With vdW-DF2, we obtain for trigonal Sb₂Se in P3̄m1, trigonal a calculated E_gap (HOMO-LUMO) of 0.000 eV. Calculations on V_Ge⁰ (site 2 of 6) in triclinic Sn₂SiGe₃ in P1, triclinic (cell size N_atoms = 24) with DFT-PBEsol yield a calculated E_gap (HOMO-LUMO) of 0.000 eV. Calculations on a neutral Se vacancy in Pb4S3Se in Cmmm (32-atom cell) with hybrid DFT (HSE06) yield a calculated E_gap (HOMO-LUMO) of 0.049 eV. Calculations on C_N (site 2 of 6) in trigonal Ga₂AlN₃ in P3m1, trigonal (16.7% C-doped) with HSEsol yield a calculated E_gap (HOMO-LUMO) of 0.000 eV. Calculations on Mn_Ru in trigonal SrRu₂O₆ in P3̄1m, trigonal (site fraction 1/6) with hybrid DFT (HSE06) yield a calculated E_gap (HOMO-LUMO) of 0.060 eV, a net spin magnetization integrated over the cell of 1 μ_B and a maximum spin magnetic moment on a single atom of 2.720 μ_B. Calculations on a neutral Te vacancy (site 3 of 6) in WMo3S2Te6 in Cm (24-atom cell) with SCAN+rVV10 yield a calculated E_gap (HOMO-LUMO) of 0.058 eV. With DFT (r2SCAN), we obtain for Sb_Te in orthorhombic YAsTe in Pnma, orthorhombic (site fraction 1/8) a calculated E_gap (HOMO-LUMO) of 0.000 eV. Calculations on Zr_In (site 2 of 6) in trigonal In₂NP in P3m1, trigonal (site fraction 1/18) with hybrid DFT (HSE06) yield a calculated E_gap (HOMO-LUMO) of 0.000 eV. Calculations on a neutral H vacancy in Sr2AlO3H in I4mm (35-atom cell) with SCAN0 yield a calculated E_gap (HOMO-LUMO) of 2.572 eV, a net spin magnetization integrated over the cell of 1 μ_B and a maximum spin magnetic moment on a single atom of 0.040 μ_B. With MS1, we obtain for Re replacing Sn in cubic lanthanum tin oxide (La$_{2}$Sn$_{2}$O$_{7}$) in Fd$\bar{3}$m, No. 227 (1 in 8) a calculated E_gap (HOMO-LUMO) of 0.887 eV. Calculations on Cu_Cd in cubic Rb₂MgCdF₆ in Fm3̄m, cubic (site fraction 1/4) with DFT (r2SCAN) yield a calculated E_gap (HOMO-LUMO) of 1.094 eV. With PBE0-1/3, we obtain for As substituting for Se (next to 6 Sn) in SrSn2Se3 in P-3m1 (1 in 12) a calculated E_gap (HOMO-LUMO) of 0.000 eV. With hybrid DFT (HSE06), we obtain for Eu substituting for La in monoclinic LaTaO4 in P21/c (1 in 4) a calculated E_gap (HOMO-LUMO) of 3.424 eV, a net spin magnetization integrated over the cell of 6 μ_B and a maximum spin magnetic moment on a single atom of 5.883 μ_B. Calculations on In6Ga12As3Bi2Sb13 in P3 (far pair) with DFT-PBEsol yield a calculated E_gap (HOMO-LUMO) of 0.000 eV. Calculations on F_O (3-fold site) in orthorhombic Rb₂H₂SeO₂Cl₄ in Cmc2₁, orthorhombic (site fraction 1/8) with DFT-PBEsol yield a calculated E_gap (HOMO-LUMO) of 0.745 eV. With hybrid DFT (HSE06), we obtain for Nb_Zr (next to 6 Te) in a sheet of Zr₂SeTe₃ (site fraction 1/12) a calculated E_gap (HOMO-LUMO) of 0.000 eV. Calculations on rhombohedral Nb₂Sb₁₂Te₂₁ in R3̄, rhombohedral (long dopant–dopant distance) with r2SCAN+rVV10 yield a calculated E_gap (HOMO-LUMO) of 0.000 eV. Calculations on Ag_Mo in orthorhombic MoO₃ (12.5% Ag-doped) with hybrid DFT (HSE06) yield a calculated E_gap (HOMO-LUMO) of 1.062 eV, a net spin magnetization integrated over the cell of 2.997 μ_B and a maximum spin magnetic moment on a single atom of 0.906 μ_B. Calculations on F substituting for O (site 4 of 12) in BaPdI4O12 in P1 (4.17% F) with DFT-PBEsol yield a calculated E_gap (HOMO-LUMO) of 0.425 eV. Calculations on cubic MgInBi in F4̄3m, cubic with AM05 yield a calculated E_gap (HOMO-LUMO) of 0.028 eV. With DFT-PBEsol, we obtain for Nb_Fe⁰ in monoclinic Sr₂FeNbO₆ in P2₁/c, monoclinic (cell size N_atoms = 40) (remark: not the ground state) a calculated E_gap (HOMO-LUMO) of 0.000 eV. With SOGGA, we obtain for Cr substituting for V (site 3 of 3) in Ba2V3O9 in P21 (1 in 6) a calculated E_gap (HOMO-LUMO) of 0.319 eV. With DD-r2SCANH, we obtain for V_F⁰ (site 2 of 3) in tetragonal K₃Ni₂F₇ in I4/mmm, tetragonal (cell size N_atoms = 24) (remark: not the ground state) a calculated E_gap (HOMO-LUMO) of 3.561 eV, a net spin magnetization integrated over the cell of 7 μ_B and a maximum spin magnetic moment on a single atom of 1.862 μ_B. With DFT-PBEsol, we obtain for As substituting for Po in ThOPo in P4/nmm (1 in 8) a calculated E_gap (HOMO-LUMO) of 0.000 eV. Calculations on Cdᵢ⁰ in monoclinic Cd₄S₃Se in Pm, monoclinic (cell size N_atoms = 32) with DFT (LDA) yield a calculated E_gap (HOMO-LUMO) of 0.506 eV. With DFT (LDA), we obtain for Bi substituting for Se (site 3 of 4) in In3GaSe4 in R3m (1 in 16) a calculated E_gap (HOMO-LUMO) of 0.000 eV. Calculations on orthorhombic CdHg₄S₂Se₃ in Imm2, orthorhombic with DFT-PBEsol yield a calculated E_gap (HOMO-LUMO) of 0.000 eV. Calculations on Br_Te (site 2 of 2) in trigonal WMoSe₂Te₂ in P3̄m1, trigonal (site fraction 1/16) with HSE06+D3(BJ) yield a calculated E_gap (HOMO-LUMO) of 0.000 eV. Calculations on a substitutional vanadium impurity at the Hf site (site 1 of 3) in monoclinic Hf₃SnO₈ in P2, monoclinic (site fraction 1/6) with DD-RSH-CAM yield a calculated E_gap (HOMO-LUMO) of 5.425 eV, a net spin magnetization integrated over the cell of 1 μ_B and a maximum spin magnetic moment on a single atom of 0.880 μ_B. Calculations on Sr substituting for Ti in TiS2 in I41/amd (1 in 8) with DFT (r2SCAN) (remark: doubtful: the moment doesn't fit the electron count, so bands are partly filled on this k-mesh) yield a calculated E_gap (HOMO-LUMO) of 0.000 eV. Calculations on Ba_Rb in monoclinic Rb₂PdCl₄F₂ in C2/m, monoclinic (site fraction 1/8) with hybrid DFT (HSE06) yield a calculated E_gap (HOMO-LUMO) of 0.000 eV. Calculations on Mn_W in cubic WGa₄ in Im3̄m, cubic (site fraction 1/5) with hybrid DFT (HSE06) yield a calculated E_gap (HOMO-LUMO) of 0.000 eV.